Simulation summary

## Mo2SeTe3 (space group P2/m), arsenic incorporated on the selenium sublattice, 1 in 4
HSE06 results
remark: doubtful: it includes the strain energy of another functional's geometry
substitution energy E_sub: 1.38 eV

## Mg5In (space group C2/m), aluminum incorporated on the magnesium sublattice (site 3 of 3), 1 in 45
r2SCAN results
substitution energy E_sub: 0.21 eV